Simulation summary

Ru₅Ni₂Sn₄ (space group P3m1) / DFT-PBEsol / magnetic moment per atom 0.1 μ_B/atom
SrAu₂Zn₂ (space group P4/nmm) / DFT (LDA) (remark: doubtful: it relaxed to a cell whose proportions differ from the given one's by over 8%) / D(E) averaged from about 0.2 eV below to about 0.2 eV above EF 0.486 states/eV per atom
LaCrO₄ (space group C2/c) / DFT-r2SCAN / theoretical band-gap energy 0.0 eV
Fe₃SnTe₂ (space group P6₃/mmc) / DFT-HSE06 (remark: doubtful: it includes the strain energy of another functional's geometry) / enthalpy of formation 0.0 eV atom⁻¹
α-GeS, +5.4% shear deformation between [100] and [010] / vdW-DF2 / theoretical band-gap energy 1.6 eV [measured: unstrained GeS (Pnma): band gap 1.8 eV (300 K)]
C22H24S2 (space group P-1), at 0.5 GPa / HSE06+D3 / distance from sulfur to the furthest atom in its first coordination sphere 1.733 angstrom / volumetric change -4.149 %
Co₂NiIn₃ (space group P4/mmm) / DFT (LDA) (remark: doubtful: it includes the strain energy of another functional's geometry) / enthalpy of formation 0.1 eV atom⁻¹
TaMo8 (space group I4/mmm), +1.5% biaxial strain in the (100) plane / DFT-r2SCAN / theoretical band-gap energy 0.0 eV
NbMoC₂ (space group P6̄m2) / v2-sregTM / D(E) averaged from about 0.2 eV below to about 0.2 eV above EF 0.525 states/eV per atom / average Fermi velocity 3.494 10⁵ m/s
In₂SnF₆ (space group C2/m) / DFT-HSE06 / onset energy of strong light absorption (abs. coeff. 10/μm) 3.141 eV / reflectance R at λ = 589 nm 11.55 % / refractive index at a wavelength of 589 nm 2.029 / extinction coefficient at 589 nm 0.000 / refractive index at a wavelength of 193 nm 1.555 / extinction coefficient at 193 nm 0.680
Mg₄SSe₂Te (space group I4̄2m) / DFT-r2SCAN / GH 17.56 GPa / Hill Young's modulus EH 47.08 GPa / C11 62.65 GPa / C12 42.56 GPa / C13 42.58 GPa
Sc5RhZn4 (space group P4/mmm) / vdW-DF-C09 / D(E) averaged from about 0.2 eV below to about 0.2 eV above EF 0.840 states/eV per atom